Calculated properties

According to HSE06, a (100)-oriented surface of HfPV$_{2}$ in Cmcm (film 5.0 angstroms in thickness) has a near-Fermi-level density of states (DOS, window half-width ≈ 0.2 eV) of 0.647 states/eV per atom.